{"formula": "tetragonal OsBa2N2", "sg": "I4/mmm, #139", "xc": "DFT (PBEsol)", "lattice constant a [Å]": 4.141, "unit-cell edge length c [Å]": 12.84, "density ρ [g/cm³]": 7.437, "average nearest-neighbor distance [Å]": 2.228}